Computed values

TlYS2 in R-3m by DFT-r2SCAN (remark: without LO-TO splitting) => maximum zone-center phonon frequency (no LO-TO splitting) 271 1/cm
tetragonal MoAl3 in I4/mmm, #139 by DFT-PBEsol => electronic DOS in a window of about ±0.2 eV centered on the Fermi energy 0.761 states/eV per atom, mean Fermi velocity ⟨v_F⟩ 3.113 10⁵ m/s, elastic stiffness c11 166.2 GPa, elastic stiffness c12 188.3 GPa, elastic stiffness c13 84.28 GPa, elastic stiffness c33 270.6 GPa
γ-gallium selenide in R3m, #160, (0001) biaxial strain, ε = -1% by PBE+D3(BJ) => energy difference ΔE with respect to the unstrained lattice 1.956 meV atom⁻¹, avg. in-plane stress (+ = tension) -1.155 GPa
trigonal NbMoN2 in P-3m1, #164 by PET-MAD-S 1.6 (machine-learned potential) => arithmetic mean of the Voigt and Reuss shear moduli 147.4 GPa, polycrystalline Young's modulus (Hill) 373.1 GPa, elastic stiffness c11 449.4 GPa, elastic stiffness c12 201.4 GPa, elastic stiffness c13 135.3 GPa, elastic stiffness c33 548.2 GPa
orthorhombic ordered CdS0.25Se0.75 in Pmm2, #25 by rev-vdW-DF2 => volume 24.4 Å³ per atom
tetragonal SrPd2As2 in I4/mmm, #139, biaxially strained by +3% in the (001) plane, cell otherwise fixed by DFT-r2SCAN (remark: doubtful) => minimum distance from As to its nearest neighbors 2.590 Å, longest As–neighbour distance in the first coordination sphere 2.643 Å
monoclinic MoTaAs3 in C2/m, #12, uniaxial [100] strain of +0.5% by PET-MAD-S 1.6 (machine-learned potential) => energy difference ΔE with respect to the unstrained lattice 0.169 meV atom⁻¹, σ_uniaxial (tensile > 0) 0.587 GPa
cubic SrTaO3 in Pm-3m, #221, lattice fixed to that of BaTaO3 by MACE-MPA-0 (machine-learned potential) => arithmetic mean of the Voigt and Reuss shear moduli 58.49 GPa, polycrystalline Young's modulus (Hill) 153.7 GPa, elastic stiffness c11 262.2 GPa, elastic stiffness c12 75.32 GPa, elastic stiffness c44 42.34 GPa, Poisson's ratio (Hill) 0.314